Simulation summary

Q: What does PBE give for Sc₅MnBi₃ (No. 193)?
A: The formation energy per atom is -0.4 eV/atom.

Task: estimate the SevenNet-0 (machine-learned potential) result for Hf2Sn (P63/mmc).
Answer: formation energy per atom -0.3 eV/atom